DFT results

Crystal & Symmetry & Functional & ΔH$_f$ [eV atom⁻¹] \\
\hline
sodium hexafluorohafnate(IV) & P4$_2$/mnm & r²SCAN & -3.65 \\
Au$_3$InO$_6$Sc$_2$ & P6$_3$/mcm & r²SCAN+rVV10 & -2.02 \\